Calculated properties

According to LC-ωPBE, an N dangling bond (backed by two Si) near the interface of Si3N4 on the polar faces of GaN (5.5 Å into the amorphous Si3N4 from interface 1, the Ga face, (0001), of GaN against Si3N4, total charge 0, reaction: N• + H2 → N-H + H) (remark: one path at one site in one model; an end point may not be fully relaxed; not checked against measurements) has a relative energy of the initial state (zero: separated neutral dangling bond and H2 gas molecule) of 1.10 eV and a reaction energy referenced to isolated reactants, with the products fully separated of -0.46 eV.
According to TASK, oxygen vacancy near the a-Al2O3/a-InGaZn4O7 interface (6.4 Å into the amorphous InGaZn4O7 from interface 1, at a site bonded to 1 Ga + 1 In + 2 Zn) (remark: one site in one model; shallow levels aren't counted; a lower structure may be missing) has a stable defect charge at EF − EV = 0, with EV that of a-InGaZn4O7 of 2 e and a stable charge q with the Fermi energy at the amorphous InGaZn4O7 conduction-band edge of 0.00 e.
At the DD-PBE0 level, a V_O filled by one H in amorphous In-Zn-O, In:Zn = 5:1 (mean over sites) (remark: a learned potential made the glass; not checked against measurements; only 10 of 21 sites gave a value; in r2SCAN it would probably ionise first at most sites) shows a smallest activation energy for an elementary H jump between metal cations, charge state +1 of 1.53 eV.
At the RPBE-D3//r2SCAN+rVV10 level, N2H4 on amorphous Al2O3 with 7.2 OH/nm² (coverage 0.90 per nm², intact) (remark: not checked against measurements; one small patch, and a learned potential made the glass; the surface is metastable, as it has a lower form) shows an energy of adsorption, negative when adsorption is favorable of -1.37 eV.
According to r2SCAN+rVV10//rev-vdW-DF2, the reaction Ti(cyclo[CCHCHCHCHCH])* → Ti* + cyclo[CCHCHCHCHCH]* on Si-terminated TiSi(210) (axes b < c < a) (remark: the same calculation in rev-vdW-DF2 missed its lab check) has an intrinsic activation energy of the surface step, from the adsorbed reactant of 2.15 eV.
According to HSE06 + transition-state theory with r2SCAN prefactors, H interstitial in 5:1:3 (In:Ga:Zn) amorphous In-Ga-Zn oxide (168-atom sample no. 3) (remark: a learned potential made the glass; the activation energy is too high, to judge by measurements) has a log₁₀(D / cm² s⁻¹) in charge state +1 at 100 °C of -18.4, a log₁₀(D / cm² s⁻¹) in charge state +1 at 200 °C of -15.0, a log₁₀(D / cm² s⁻¹) in charge state +1 at 300 °C of -12.7 and a log₁₀(D / cm² s⁻¹) in charge state +1 at 400 °C of -11.1.
At the transition-state theory on r2SCAN+rVV10 level, the reaction O-H* + Mo(C6H6)2 → O-Mo(C6H6)(C6H6·H)* at a full inhibitor layer of bis(dimethylamino)dimethylsilane (bound by SiMe2(NMe2)2 + H* → SiC4H12N* + C2H7N; 2.1 per nm²), less one molecule per cell, on amorphous SiO2 with 4.1 OH/nm² (1.45 nm² cell, gas at 10 Pa) (remark: not checked against measurements; a spectator ligand has slipped on or left its metal; a structure isn't fully relaxed; one patch of a glass that a learned potential made; the reference layer relaxed to a lower form; the slab has a lower form; with estimated vibrations) shows a log10(r_fwd / s⁻¹) per site at 250 °C, reverse reaction neglected of -12.6.
According to HSE06 on r2SCAN+rVV10 geometries, monoclinic P21/c HfO2 (clamped to the polar phase's (011) plane at +2% biaxial strain, in its own lowest orientation) (remark: not checked against measurements) has a computed energy band gap of 5.9 eV.
At the scalar-relativistic r2SCAN level, an isolated pair of neutral Cl and Sn atoms (lowest electronic state found, the interaction energy over the bare nuclei's repulsion) (remark: not checked against measurements) shows a Coulomb screening function at an internuclear distance of 0.6 Å of 0.0448, a Coulomb screening function at an internuclear distance of 0.7 Å of 0.0311, a Coulomb screening function at an internuclear distance of 0.8 Å of 0.0215, a Coulomb screening function at an internuclear distance of 0.9 Å of 0.0153, a Coulomb screening function at an internuclear distance of 1 Å of 0.0111 and a Coulomb screening function at an internuclear distance of 1.1 Å of 0.00819.
According to DFT (r2SCAN), a Si dangling bond (backed by three Si, a model of the Pb1 centre) with added SH near the interface of (001) silicon with a SiO2 overlayer (0.7 Å into the Si from interface 2) (remark: one site in one model; shallow levels aren't counted; a lower structure may be missing) has an equilibrium charge state for any Fermi level position in the Si gap of 0.00 e.
At the ωB97M-V//ωB97X-D3(BJ) level, gas-phase SiH2Cl2 activation by IrCl(CO)2 through oxidative addition to yield Ir(SiH2Cl)Cl2(CO)2 shows an Eckart transmission coefficient for the highest-energy transition state at 100 °C of 1, an Eckart transmission coefficient for the highest-energy transition state at 200 °C of 1, an Eckart transmission coefficient for the highest-energy transition state at 300 °C of 1 and an Eckart transmission coefficient for the highest-energy transition state at 400 °C of 1.
According to r2SCAN on r2SCAN+rVV10 geometries, one HF molecule in a-SiCN:H with 39 at.% H (modeled as Si36N22C28H54) (at one cell's bottleneck, centred 2.02 Å from the nearest atom of the undisturbed glass, closest contact H to H 1.86 Å) (remark: not checked against measurements; the glass is a bond-switching model; for the intact gas, which may also react with the glass; a lower path may be missing) has an energy barrier for permeation from the gas phase to the highest saddle point on the most favourable path through the glass of -0.08 eV and a diffusion activation energy ED (maximum along the most favourable pathway through the glass, measured from the most stable site) of 0.51 eV.
At the transition-state theory on HSE06-D3(BJ)//r2SCAN+rVV10 with a ωB97M-V cluster correction level, the etch step Cl2(g) → Cl (held as an anion, near the surface but with no covalent bond to it) + Cl (on the site's own Si and its neighbour Ge), with the surface's Si-Ge parted (the first reaction of Cl2 near the Si-Ge back bond of (*Ge)(*GeCl)(*Si)SiCl) on Si0.5Ge0.5(100)-(2×1), with one Cl on each dimer atom (1.22 nm² cell) (remark: r2SCAN+rVV10 missed its lab check on barriers; another bond may react more easily; one random arrangement of the alloy) shows a log10 of the rate in s⁻¹ at which a free site reacts over the barrier with the gas at 1 Torr, 25 °C of -10.9, a log10 of the rate in s⁻¹ at which a free site reacts over the barrier with the gas at 1 Torr, 250 °C of -5.2, a log10 of the rate in s⁻¹ at which a free site reacts over the barrier with the gas at 1 Torr, 600 °C of -2.0, a log10 of the unimolecular rate constant in s⁻¹ at 25 °C, adsorbed state to transition state of -3.8 and a log10 of the unimolecular rate constant in s⁻¹ at 250 °C, adsorbed state to transition state of 2.9.
According to DD-r2SCAN, the phosphorus–vacancy complex (P_N–V_N) in gallium(III) nitride (in its lowest form at each charge) (remark: not checked against measurements) has a min eig(Pij), elastic dipole tensor, q = -1, EF − E_VBM = 0 (positive for expansion) of 5.5 eV, an intermediate principal component of the defect elastic dipole in charge state -1, Fermi energy at the valence-band maximum, positive for a defect that expands the host of 12.4 eV and a maximum principal elastic dipole, charge -1, EF − E_VBM = 0 (positive for expansion) of 30.7 eV.
At the DFT (r2SCAN) level, Cu4 Ge4 Y3 (Immm, No. 71) (axes a < b < c) shows an a of 4.184 Å, a unit-cell edge length b of 6.627 Å and a cell length c of 13.878 Å.
At the PBEsol + transition-state theory with r2SCAN vibrations level, complex of one Al atom on an La site and one La vacancy in Al2 La1 (Fd-3m, No. 227) (remark: the same calculation in r2SCAN missed its lab check on diffusion in compounds) shows a log10(D_defect / cm² s⁻¹) at 300 °C of -13.3.
According to transition-state theory on ωB97M-V//r2SCAN+rVV10, tricarbonyl(cycloheptatriene)molybdenum adsorbed on a full inhibitor layer of acetic acid (bound by AcOH + NH2* → C2H3O2* + NH3; 4.3 per nm²), less one molecule per cell, on amorphous Si3N4 with 4.3 NH2 and 4.3 NH per 100 Å² of surface (1.16 nm² cell, gas at 10 Pa) (remark: not checked against measurements; one patch of a glass that a learned potential made; the slab has a lower form; with estimated vibrations) has a log10(equilibrium coverage) of the molecularly adsorbed species at 250 °C, as a fraction of sites and with reactions neglected of -5.7.
At the scalar-relativistic r2SCAN level, an isolated pair of neutral Al and Br atoms (lowest electronic state found, relative to the separate atoms) (remark: not checked against measurements) shows an energy relative to the separated atoms at R = 1.8 Å of -1.779 eV and an energy relative to the separated atoms at R = 2 Å of -3.897 eV.
At the DFT (r2SCAN) level, titanium-doped HfO2 in the polar Pca2_1 phase, Ti on 12.5% of cation sites (stress-free, one quasi-random Hf28Ti4O64 cell, single domain, axis 1 the long one and 3 along the polarization as counted from fluorite) (remark: not checked against measurements; functionals disagree widely) shows an e33 piezoelectric coefficient of -2.10 C/m².
At the HISS level, a V_O + NH complex near the a-SiO2/a-InGaZnO4 interface (0.8 Å into the amorphous InGaZnO4 from interface 1) (remark: one site in one model; a metastable level in HSE06; includes a wider rearrangement of the stack; the same calculation in HSE06 missed its lab check) shows a thermodynamic charge-state transition energy (+2/+1) measured from the valence band top of amorphous InGaZnO4 of 2.03 eV.
According to DFT (r2SCAN), the tin–vacancy complex (Sn_In–V_Ga) in IGZO (P2/m, No. 10) (Ga and Zn ordered in rows, charge -2, on the In site with 6 O at 2.17 to 2.23 Å, atom: Sn with 6 O at 2.03 to 2.16 Å, part of the defect) has a ground-state Bader charge of Sn of 2.47 e.
At the transition-state theory on r2SCAN+rVV10 level, the reaction HfCl4 → HfCl3* + Cl* at a full inhibitor layer of ethanol (bound by EtOH → C2H5O* + ½ H2; 6.7 per nm²) on clean TiN(100) (1.78 nm² cell, gas at 10 Pa) (remark: not checked against measurements; from a constrained structure, not a true saddle; the top may be a constrained point on the way into the layer; with estimated vibrations) shows an Arrhenius activation energy of the surface reaction starting from the adsorbed state at 250 °C of 0.97 eV, a log10 of the pre-exponential factor for the reaction from the adsorbed state in s⁻¹ at 250 °C of 12.7, a log10 of the rate constant from the adsorbed state in s⁻¹ at 250 °C of 3.3, a log10(k_−1/s⁻¹) for the reverse step at 250 °C of -2.7 and a log10 of the probability of reaction per gas-surface collision at 250 °C of -10.6.
At the PBEsol ΔSCF on r2SCAN+rVV10 geometries level, a Ru atom (bonded to 6 C, and to 4 Mo of the surface) of intact adsorbed Ru(EtCp)2 on pristine Mo(110) (coverage 0.89 per nm²) (remark: not checked against measurements; partly dissociated, with a bond stretched by over 18%; less sure for a transition metal in a compound) shows a core-level Ru 3d5/2 binding-energy shift (relative to Ru bonded to 10 C in gaseous Ru(EtCp)2, after adding the adsorbate-free surface's work function) of -1.07 eV.
At the DFT (PBEsol) level, non-polar orthorhombic HfO2 (space group Pbcn) co-doped with 6.25 cat.% La and 3.12 cat.% Mo (stress-free, one quasi-random Hf29La2MoO64 cell) (remark: not checked against measurements) shows a total energy relative to the ferroelectric orthorhombic phase (Pca21) of 51.6 meV per formula unit.